Computed values

Si₂GeO₆ (C222, No. 21) (+1.6% (001) biaxial strain) was studied in rigid-ion Morse (force field), where its strain-induced change in total energy equals 3.064 meV/atom and its average in-plane stress (tensile positive) equals 2.049 GPa.
ScSnInC₂ (P4̄m2, No. 115) was studied in DFT-PBE (remark: doubtful), where its unit-cell parameter c equals 6.139 Å.
Within DFT-PBE, Ba₃Zr₂S₄Te₃ (I4mm, No. 107) is found to have a density of electronic states g(E) within roughly 0.4 eV on either side of the Fermi level of 0.169 states/eV per atom.
Be₂Zn₃Se₂Te₃ (R3m, No. 160) was studied in DFT-PBE, where its computed band gap E_g equals 0.8 eV.
Within DFT-PBEsol, CuPt-ordered InGaAs2 (R3m) (remark: without LO-TO splitting) is found to have a top zone-centre optical mode of 246 cm^-1.
Within DFT-PBEsol, SrPbRu₂O₆ (I4̄2m, No. 121) (+1% (110) biaxial strain) is found to have a computed band gap E_g of 0.0 eV.
Within DFT-PBE, Cd₂ZnS₂Se (P3m1, No. 156) (under uniaxial strain of +1.2% in the [112̄0] direction) is found to have a lowest optical-branch frequency at the BZ center (negative for an imaginary mode) of 39.73 cm^-1.
Within MACE-MPA-0 (machine-learned potential), EuSrTi₂O₆ (I4̄2m, No. 121) (+2% (100) biaxial strain) is found to have a strain-induced change in total energy of 10.04 meV/atom and an average in-plane stress (tensile positive) of 6.395 GPa.
Ba₃Al₂Sn₂ (Immm, No. 71) was studied in rVV10, where its density of electronic states g(E) within roughly 0.2 eV on either side of the Fermi level equals 0.387 states/eV per atom.
Within DFT (r2SCAN), RuNi (P4/mmm) (+1.5% uniaxial strain along [100]) is found to have a mean atomic volume of 12 A^3/atom.
Sn2CO6 (C222) was studied in HSE06@PBE, where its computed band gap E_g equals 3.3 eV.
WMoO₆ (P2₁/m, No. 11) (P = 4 GPa) was studied in DFT-PBE, where its computed band gap E_g equals 0.2 eV.